We ran DFT (r2SCAN) on Al4NPAs2 (space group P-42m) (under biaxial strain of -2% in the (001) plane) (remark: doubtful: the gap is so narrow that the bands may be crossed or inverted) and found that its computed min. direct gap is 0.160 eV.